{"compound": "tetragonal AgZn2W", "space_group": "P4/mmm", "method": "AM05", "density of electronic states g(E) within roughly 0.2 eV on either side of the Fermi level [states/eV per atom]": 0.294}
{"compound": "TiNi", "space_group": "P4/nmm", "method": "HISS", "density of electronic states g(E) within roughly 0.2 eV on either side of the Fermi level [states/eV per atom]": 0.835, "mean Fermi velocity ⟨vF⟩ [10⁵ m/s]": 2.908}
{"compound": "trigonal Zr2SSeTe2", "space_group": "P3m1", "method": "rVV10", "density of electronic states g(E) within roughly 0.2 eV on either side of the Fermi level [states/eV per atom]": 0.239}
{"compound": "Mg4PdCu", "space_group": "I422", "method": "BLYP", "remark": "doubtful", "density of electronic states g(E) within roughly 0.2 eV on either side of the Fermi level [states/eV per atom]": 0.442}
{"compound": "cubic Ru (ruthenium)", "space_group": "Fm-3m", "method": "r2SCAN-L", "density of electronic states g(E) within roughly 0.2 eV on either side of the Fermi level [states/eV per atom]": 1.114, "mean Fermi velocity ⟨vF⟩ [10⁵ m/s]": 6.700, "structural energy difference ΔE relative to the hcp phase [meV per atom]": 109.9}
{"compound": "tetragonal NbSiAs", "space_group": "P4/nmm", "system": "-3% (110) biaxial strain, out-of-plane dimension fixed", "method": "HSE03", "density of electronic states g(E) within roughly 0.2 eV on either side of the Fermi level [states/eV per atom]": 0.171, "strain energy per atom [meV per atom]": 44.07, "mean in-plane stress σ∥ (positive = tensile) [GPa]": -15.99}
{"compound": "tetragonal Ni2Ir2GeSi", "space_group": "P4mm", "method": "DFT (PBEsol)", "density of electronic states g(E) within roughly 0.2 eV on either side of the Fermi level [states/eV per atom]": 0.851, "isotropic shear modulus μ (Hill approximation) [GPa]": 59.62, "isotropic Young's modulus in the Voigt–Reuss–Hill (VRH) scheme [GPa]": 165.6, "c11 [GPa]": 297.9, "c12 [GPa]": 220.6, "c13 [GPa]": 204.9}
{"compound": "rhombohedral AgNi4", "space_group": "R-3m", "method": "HSE06 hybrid DFT", "density of electronic states g(E) within roughly 0.2 eV on either side of the Fermi level [states/eV per atom]": 0.285, "spin polarization near the Fermi level [%]": -20.89, "maximum local spin moment [μB]": 1.088}
{"compound": "LiIrGa2", "space_group": "Fm-3m", "method": "DFT-LDA", "density of electronic states g(E) within roughly 0.2 eV on either side of the Fermi level [states/eV per atom]": 0.377, "mean Fermi velocity ⟨vF⟩ [10⁵ m/s]": 8.282}
{"compound": "cubic GaCuAuMg", "space_group": "F-43m", "method": "rVV10+SOC", "density of electronic states g(E) within roughly 0.2 eV on either side of the Fermi level [states/eV per atom]": 0.251, "mean Fermi velocity ⟨vF⟩ [10⁵ m/s]": 11.07, "c11 [GPa]": 83.06, "c12 [GPa]": 84.59, "c44 [GPa]": 31.56}
{"compound": "tetragonal GaPtCoTi", "space_group": "I-4m2", "system": "pressurized to 4 GPa", "method": "DFT-LDA", "density of electronic states g(E) within roughly 0.2 eV on either side of the Fermi level [states/eV per atom]": 0.476, "mean Fermi velocity ⟨vF⟩ [10⁵ m/s]": 2.139}
{"compound": "D019 SnTi3", "method": "DFT-LDA", "density of electronic states g(E) within roughly 0.2 eV on either side of the Fermi level [states/eV per atom]": 1.116}
{"compound": "WAuNi2", "space_group": "I-4m2", "method": "r2SCAN+rVV10", "density of electronic states g(E) within roughly 0.2 eV on either side of the Fermi level [states/eV per atom]": 0.698, "mean Fermi velocity ⟨vF⟩ [10⁵ m/s]": 2.921}
{"compound": "In2Se", "space_group": "P-3m1", "system": "on the lattice of In2Te", "method": "DFT (PBEsol)", "density of electronic states g(E) within roughly 0.2 eV on either side of the Fermi level [states/eV per atom]": 0.284}
{"compound": "monoclinic Ti2SSe3", "space_group": "Pm", "system": "[100] axis strained by +3%, remaining dimensions unchanged", "method": "HSE06+D3(BJ)", "density of electronic states g(E) within roughly 0.2 eV on either side of the Fermi level [states/eV per atom]": 0.106, "strain energy per atom [meV per atom]": 3.106, "uniaxial tensile stress (negative in compression) [GPa]": 1.526}
{"compound": "tetragonal Ag2BaSi2", "space_group": "I4/mmm", "method": "HSE12s+SOC", "density of electronic states g(E) within roughly 0.2 eV on either side of the Fermi level [states/eV per atom]": 0.327}
{"compound": "tetragonal VCo2Si3", "space_group": "P-4m2", "method": "r2SCAN meta-GGA", "density of electronic states g(E) within roughly 0.2 eV on either side of the Fermi level [states/eV per atom]": 0.442}
{"compound": "tetragonal TaSc4Mg3", "space_group": "P4/mmm", "method": "MS-B86bl", "density of electronic states g(E) within roughly 0.2 eV on either side of the Fermi level [states/eV per atom]": 1.021}
{"compound": "Ni4TiGe3", "space_group": "Im-3m", "method": "DFT (PBEsol)", "density of electronic states g(E) within roughly 0.2 eV on either side of the Fermi level [states/eV per atom]": 0.716}
{"compound": "trigonal Al3CuNiCo", "space_group": "P3m1", "system": "-1.6% equibiaxial strain in (11-20)", "method": "DFT (PBEsol)", "density of electronic states g(E) within roughly 0.2 eV on either side of the Fermi level [states/eV per atom]": 0.419, "intraband plasma frequency ωp (isotropic average) [eV]": 5.065, "orientation-averaged ρλ product [10⁻¹⁶ Ω m²]": 11.23, "strain energy per atom [meV per atom]": 6.694, "mean in-plane stress σ∥ (positive = tensile) [GPa]": -5.773}
{"compound": "Y4NiCu3", "space_group": "P4/mmm", "system": "on the lattice of Sc4NiCu3", "method": "r2SCAN+rVV10", "density of electronic states g(E) within roughly 0.2 eV on either side of the Fermi level [states/eV per atom]": 0.562}
{"compound": "hexagonal Ni3Ti3GeSi2", "space_group": "P-62m", "method": "optB86b-vdW", "density of electronic states g(E) within roughly 0.2 eV on either side of the Fermi level [states/eV per atom]": 0.633}
{"compound": "hexagonal ZrN (zirconium nitride)", "space_group": "P-62m", "method": "r2SCAN+rVV10", "density of electronic states g(E) within roughly 0.2 eV on either side of the Fermi level [states/eV per atom]": 0.653}
{"compound": "trigonal BaSrZn2SiAl", "space_group": "P3m1", "method": "DFT (PBEsol)", "remark": "doubtful: the average over energy may be far from the value at the Fermi level itself, and can even change the other way", "density of electronic states g(E) within roughly 0.2 eV on either side of the Fermi level [states/eV per atom]": 0.600}